crystal  space group  case  functional  remark  result  measured
Ca2Ga2O5  Ima2  Co substituting for Ga (4-fold site), 25% Co  evGW0@r2SCAN  -  calculated widest gap near the Fermi level 3.785 eV; calculated gap between filled and empty levels 3.785 eV  -
ZnTiF6 (zinc hexafluorotitanate)  #148  -  DFT-PBEsol  -  calculated widest gap near the Fermi level 4.371 eV; calculated gap between filled and empty levels 4.371 eV  -
BaO6Cl2  Fdd2  F substituting for O (site 2 of 3), 1 in 24  DFT (LDA)  -  calculated widest gap near the Fermi level 3.590 eV; calculated gap between filled and empty levels 0.755 eV  -
RbAu2AsS4  #23  As-site Si, 1 of 4 replaced  DFT-HSE06  -  calculated widest gap near the Fermi level 1.948 eV; calculated gap between filled and empty levels 0.000 eV  -
K2Mn3S4  P2/c  -  r2SCANh  not the ground state  calculated widest gap near the Fermi level 2.287 eV; calculated gap between filled and empty levels 2.287 eV; largest spin moment on one atom 4.454 μB  -
hexagonal InGaO3  -  Ga-site Te, 12.5% Te substitution  DD-RSH-CAM  doubtful: the k-mesh, or the interpolation on it, may be too coarse  calculated widest gap near the Fermi level 2.493 eV; net spin moment of the cell 0.500 μB; largest spin moment on one atom 0.216 μB  undoped InGaO3 (β-Ga2O3 type, C2/m): band gap 3.3 eV (approximate)
LiHFeAsO5  #2  O-site Br (site 4 of 5), 1 of 20 replaced  DFT-PBEsol  not the ground state  calculated widest gap near the Fermi level 0.239 eV; calculated gap between filled and empty levels 0.000 eV  -
benitoite-type BaSi4O9  -  Si-site Zn (6-fold site), 1 of 8 replaced  r2SCAN-L  -  calculated widest gap near the Fermi level 4.537 eV; calculated gap between filled and empty levels 0.095 eV  -